Calculated properties

crystal	space group	system	theory	result
trigonal AgLi2Pt9	P-3m1, #164	-	DFT-r2SCAN	density of states within about 0.4 eV of the Fermi energy 0.635 states/eV per atom; mixing energy relative to Pt3Ag and Pt3Li in the Pm-3m structure 11.18 meV/atom
ScHfPtPd	F-43m	-	r²SCAN-L	density of states within about 0.4 eV of the Fermi energy 0.832 states/eV per atom
purple plague (gold dialuminide)	Fm-3m, #225	-	vdW-DF2	density of states within about 0.4 eV of the Fermi energy 0.294 states/eV per atom
monoclinic AlAu2Ag4Cu2	Cm, #8	-	SG4	density of states within about 0.4 eV of the Fermi energy 0.300 states/eV per atom
Ti5Si3	P63/mcm	Co substituting for Ti (15-fold site), 1 in 20	DFT-r2SCAN	density of states within about 0.4 eV of the Fermi energy 0.705 states/eV per atom
orthorhombic SnVW2S8	Imm2, #44	-	r²SCAN+D3(BJ)	density of states within about 0.4 eV of the Fermi energy 0.206 states/eV per atom; spin polarisation near the Fermi level 34.47 %; largest local spin magnetic moment μ_spin 1.239 Bohr magnetons
trigonal Cu4Ca2SiGe	P-3m1, #164	-	DFT-r2SCAN	density of states within about 0.4 eV of the Fermi energy 0.346 states/eV per atom
CsCl-type InRh	-	rhodium-site tantalum, 12.5% Ta	revTPSS	density of states within about 0.4 eV of the Fermi energy 0.622 states/eV per atom